Computed values

Compound; Symmetry; Theory; Result
K2NaSmCl6; Fm-3m; PBEsol; "density 2.572 g/cm³; mean distance to the nearest neighbour 2.869 Å; lattice constant a 10.62 Å; mean distance from the K site to its 12 nearest neighbours 3.756 Å"
Nb2Pt2Se5Te3; P3m1; rev-vdW-DF2; "density 7.964 g/cm³; mean distance to the nearest neighbour 2.632 Å; lattice constant a 3.737 Å; lattice constant c 23.34 Å; mean distance from the Nb site to its 6 nearest neighbours 2.700 Å"